{"formula": "Pd2Si(10-10) grown on MnPt(110)", "xc": "r2SCAN+rVV10", "interfacial work of separation [J m-2]": 3.31, "minimum interfacial distance [Å]": 2.32, "V_CPD [eV]": 0.15}
{"formula": "La8SnBi5", "sg": "I-4", "case": "119Sn Mössbauer spectrum", "xc": "r2SCAN+rVV10", "Sn Mössbauer isomer shift with respect to CaSnO3 or SnO2 [mm/s]": 1.89, "Sn quadrupole splitting [mm/s]": -0.41, "Vzz(Sn) [×10²¹ V/m²]": 4.93, "asymmetry parameter η of the Sn EFG tensor": 0.00}
{"formula": "Ba3Nb2O2(PO4)4", "sg": "P-1", "case": "Ba_i center, Δμ at the growth limit of lowest defect ΔHf", "xc": "r2SCAN with HSE06 band edges", "remark": "further charges may be stable", "formation energy ΔEf with the Fermi level at the center of the bandgap [eV]": 0.15}
{"formula": "LaY2Bi2", "sg": "P4/mbm", "xc": "r2SCAN+rVV10", "Vzz(La) [×10²¹ V/m²]": 9.79, "asymmetry parameter η of the La EFG tensor": 0.00, "absolute value of eQV_zz/h at the lanthanum nucleus [MHz]": 48.8, "maximum lanthanum nuclear quadrupole resonance (NQR) frequency [MHz]": 10.4, "Vzz(Y) [×10²¹ V/m²]": 2.74, "asymmetry parameter η of the Y EFG tensor": 0.48}
{"formula": "ZnIrF6", "sg": "P-31c", "xc": "r2SCAN", "absolute value of eQV_zz/h at the iridium nucleus [MHz]": 897, "maximum iridium nuclear quadrupole resonance (NQR) frequency [MHz]": 448}
{"formula": "ZnGa2O4(100) grown on TmOI(001)", "xc": "r2SCAN+rVV10", "interfacial work of separation [J m-2]": 0.35, "minimum interfacial distance [Å]": 2.84, "interface dipole Δ [eV]": 0.74}
{"formula": "MgPt3(SO4)6", "sg": "R3", "case": "at 300 K", "xc": "r2SCAN", "intragrain lattice thermal conductivity along a for a grain size of 100 nm [W/mK]": 1.1, "lattice thermal conductivity κL of an individual 100 nm crystallite along the b axis [W/mK]": 1.1, "intragranular κ_lat along the c axis (grain size 100 nm) [W/mK]": 0.95}
{"formula": "Ba3CaBi2O9", "sg": "P-3m1", "xc": "HSE06 with spin–orbit coupling", "undoped Seebeck coefficient α at 900 K (scattering rate ∝ DOS) [uV/K]": -706}
{"formula": "HfNi5", "sg": "Cmmm", "xc": "r2SCAN", "Curie temperature (Tc) [K]": 118, "mean-field transition temperature TMF [K]": 152, "ΘCW [K]": 148, "Dsw [meV Å²]": 605, "Aex [pJ/m]": 4.3}
{"formula": "SrCuAs", "sg": "P6_3/mmc", "xc": "GW (G0W0@HSE06)", "computed minimum direct band gap [eV]": 1.15, "computed band gap in the presence of spin-orbit coupling [eV]": 0.80, "computed direct band gap with SOC [eV]": 1.11}
{"formula": "Aurivillius-phase SrBi2Ta2O9", "sg": "Cmc21", "case": "W on Ta's site", "xc": "r2SCAN with HSE06 band edges", "remark": "further charges may be stable", "E(+1/0) - E_VBM [eV]": 3.06, "donor ionization energy (+1/0) [eV]": 0.69}
{"formula": "Cu2Br13", "sg": "P-1", "xc": "r2SCAN+rVV10", "critical temperature for antiferromagnetic order [K]": 3.8}